Computed values

Q: What does GW (G₀W₀@r2SCAN) give for Cs5AgCl4 (space group I4/mmm, no. 139) (fixed Cs5AgBr4 cell)?
A: The calculated lowest direct band-gap energy E_dir is 3.772 eV.